compound & symmetry & theory & remark & ΔHf [eV per atom] \\
\hline
Nb₃W₃Mo₂ & Immm, orthorhombic & optPBE-vdW & doubtful: it includes the strain energy of another functional's geometry & -0.1 \\
Pb₅S₃SeTe & Imm2, orthorhombic & r2SCAN & - & -0.6 \\